ωB97M-V without VV10//ωB97X-D3(BJ) gives gaseous Se(SMe)2 (name: bis(methanethiolato)selenium) (remark: not checked against measurements) a mean static electronic polarizability of 14.8 Å³.
ωB97M-V without VV10//ωB97X-D3(BJ) predicts that gaseous BMe(NMe2) (name: (dimethylamido)(methyl)boron) (remark: not checked against measurements) has a mean static electronic polarizability of 10.2 Å³.
ωB97M-V without VV10//ωB97X-D3(BJ) gives gaseous AlCl2(OSiH3) (name: dichloro(siloxo)aluminium) (remark: not checked against measurements) a mean static electronic polarizability of 11.6 Å³.
ωB97M-V without VV10//ωB97X-D3(BJ) predicts that gaseous Te(OH) (name: hydroxotellurium) (remark: not checked against measurements) has a mean static electronic polarizability of 6.66 Å³.
ωB97M-V without VV10//ωB97X-D3(BJ) predicts that gaseous Al2Cl6 (name: aluminium trichloride dimer) (remark: not checked against measurements) has a mean static electronic polarizability of 18.2 Å³.
ωB97M-V without VV10//ωB97X-D3(BJ) gives gaseous nOctSH (name: 1-octanethiol) (remark: not checked against measurements) a mean static electronic polarizability of 18.6 Å³.
ωB97M-V without VV10//ωB97X-D3(BJ) gives gaseous VOCl3 (name: trichlorooxovanadium) (remark: not checked against measurements) a mean static electronic polarizability of 12.1 Å³.
ωB97M-V without VV10//ωB97X-D3(BJ) predicts that gaseous Ti(OH) (name: hydroxotitanium) (remark: not checked against measurements; a ground state's spin is unsure) has a mean static electronic polarizability of 14.9 Å³.
ωB97M-V without VV10//ωB97X-D3(BJ) predicts that gaseous BHCl (name: chlorohydridoboron) (remark: not checked against measurements) has a mean static electronic polarizability of 4.85 Å³.
ωB97M-V without VV10//ωB97X-D3(BJ) gives gaseous SiMe2(NCO) (name: (isocyanato)dimethylsilicon) (remark: not checked against measurements) a mean static electronic polarizability of 11.8 Å³.
ωB97M-V without VV10//ωB97X-D3(BJ) gives gaseous Al(SH)3 (name: tris(sulfanyl)aluminium) (remark: not checked against measurements) a mean static electronic polarizability of 13.4 Å³.
ωB97M-V without VV10//ωB97X-D3(BJ) gives gaseous AsMe2(SMe) (name: (methanethiolato)dimethylarsine) (remark: not checked against measurements) a mean static electronic polarizability of 14.3 Å³.
ωB97M-V without VV10//ωB97X-D3(BJ) gives gaseous Fe(CO)3 (name: tricarbonyliron) (remark: not checked against measurements) a mean static electronic polarizability of 12.6 Å³.
ωB97M-V without VV10//ωB97X-D3(BJ) gives gaseous Si(NH2)4 (name: tetraaminosilane) (remark: not checked against measurements) a mean static electronic polarizability of 9.05 Å³.
ωB97M-V without VV10//ωB97X-D3(BJ) predicts that gaseous RuI2(CO)4 (name: tetracarbonyldiiodoruthenium) (remark: not checked against measurements) has a mean static electronic polarizability of 24.4 Å³.
ωB97M-V without VV10//ωB97X-D3(BJ) predicts that gaseous InH2Br (name: bromodihydridoindium) (remark: not checked against measurements) has a mean static electronic polarizability of 8.95 Å³.
ωB97M-V without VV10//ωB97X-D3(BJ) gives gaseous MoF4Cl (name: chlorotetrafluoromolybdenum) (remark: not checked against measurements) a mean static electronic polarizability of 8.50 Å³.
ωB97M-V without VV10//ωB97X-D3(BJ) predicts that gaseous SnMeI2 (name: diiodo(methyl)tin) (remark: not checked against measurements) has a mean static electronic polarizability of 19.7 Å³.
ωB97M-V without VV10//ωB97X-D3(BJ) predicts that gaseous PtO3 (name: platinum trioxide) (remark: not checked against measurements) has a mean static electronic polarizability of 7.25 Å³.
ωB97M-V without VV10//ωB97X-D3(BJ) gives gaseous Ga(acac) (name: (acetylacetonato)gallium) (remark: not checked against measurements) a mean static electronic polarizability of 15.8 Å³.
ωB97M-V without VV10//ωB97X-D3(BJ) gives gaseous SiMe2(OSiH3) (name: dimethyl(siloxo)silicon) (remark: not checked against measurements) a mean static electronic polarizability of 13.0 Å³.
ωB97M-V without VV10//ωB97X-D3(BJ) gives gaseous InI (name: indium monoiodide) (remark: not checked against measurements) a mean static electronic polarizability of 12.3 Å³.
ωB97M-V without VV10//ωB97X-D3(BJ) gives gaseous TaF2 (name: tantalum difluoride) (remark: not checked against measurements; a ground state's spin is unsure) a mean static electronic polarizability of 7.60 Å³.
ωB97M-V without VV10//ωB97X-D3(BJ) gives gaseous Ni(C2Me2)(CO)2 (name: (2-butyne)dicarbonylnickel) (remark: not checked against measurements) a mean static electronic polarizability of 15.8 Å³.
ωB97M-V without VV10//ωB97X-D3(BJ) predicts that gaseous SnMe(OMe) (name: methoxo(methyl)tin) (remark: not checked against measurements) has a mean static electronic polarizability of 11.4 Å³.
ωB97M-V without VV10//ωB97X-D3(BJ) gives gaseous GeH3(NMe2) (name: (dimethylamino)germane) (remark: not checked against measurements) a mean static electronic polarizability of 10.2 Å³.
ωB97M-V without VV10//ωB97X-D3(BJ) predicts that gaseous HfCl3(OH) (name: trichloro(hydroxo)hafnium) (remark: not checked against measurements) has a mean static electronic polarizability of 12.5 Å³.
ωB97M-V without VV10//ωB97X-D3(BJ) gives gaseous GeH(OH)3 (name: trihydroxygermane) (remark: not checked against measurements) a mean static electronic polarizability of 6.31 Å³.
ωB97M-V without VV10//ωB97X-D3(BJ) predicts that gaseous SiCpF2 (name: (cyclopentadienyl)difluorosilicon) (remark: not checked against measurements) has a mean static electronic polarizability of 12.3 Å³.
ωB97M-V without VV10//ωB97X-D3(BJ) predicts that gaseous Rh(C5Me5) (name: (pentamethylcyclopentadienyl)rhodium) (remark: not checked against measurements) has a mean static electronic polarizability of 22.2 Å³.
ωB97M-V without VV10//ωB97X-D3(BJ) gives gaseous Ru(PF3)2 (name: bis(trifluorophosphine)ruthenium) (remark: not checked against measurements; a ground state's spin is unsure) a mean static electronic polarizability of 12.7 Å³.
ωB97M-V without VV10//ωB97X-D3(BJ) predicts that gaseous AlMe(OAc) (name: (acetato)(methyl)aluminium) (remark: not checked against measurements) has a mean static electronic polarizability of 12.0 Å³.